Formula; Case; Method; Remark; Result
monoclinic HfO₂; W_Hf–Ba_Hf, charge +1, spin 1/2, about C1 symmetry, nucleus: W with 7 O at 1.79 to 2.25 Å, part of the defect, 4.68 Å from the atom with the most spin; DD-PBE0 on HSE06 geometries; a lower, rearranged state exists; N↑ − N↓ in the atom's Voronoi cell 0.000 electrons
α-quartz SiO₂(0001) slab with 9.7 F per nm², in which 1.4 O per nm² had each been exchanged for 2 F; simulation cell with a 1.44 nm² cross-section parallel to the surface; HSE06//r²SCAN+rVV10; -; change in vacuum level on surface modification, aligned to the potential in the slab interior 0.01 eV